Calculated properties

formula & space group & case & functional & remark & result \\
\hline
ordered IrSbTe$_{0.25}$S$_{0.75}$ & R3 & - & DFT (PBEsol) & - & index of refraction n for 193 nm light 1.708; extinction coefficient at 193 nm 2.625; directionally averaged long-wavelength refractive index 4.234 \\
Ag2 Mn1 O6 Se1 & R3 & in the unit cell of Ag$_2$MnTeO$_6$ & HSE06 hybrid DFT & - & magnetic moment 0.30 μB/atom \\
Bi1 F6 Tl1 & R$\bar{3}$ & - & DFT (PBEsol) & doubtful: it relaxed to a cell whose proportions differ from the given one's by over 8% & incompressibility 8 GPa \\
V5RuSi2 & P-4m2 & - & DFT (PBEsol) & - & softest optical mode frequency at q = 0 (negative if unstable) 198.1 cm^-1 \\